DFT results

hexagonal Ag3GaI4 (P63mc, no. 186) by r2SCAN+rVV10 => volume 36.7 Å3/atom
monoclinic FLiMnMoO4 (Cc, no. 9) by r²SCAN => volume 13.3 Å3/atom
tetragonal Au4La2O2Ti (I4/mmm, no. 139) by r²SCAN => volume 18.0 Å3/atom
monoclinic Mg3O8Ti3 (C2/m, no. 12) by r2SCAN+U => volume 10.9 Å3/atom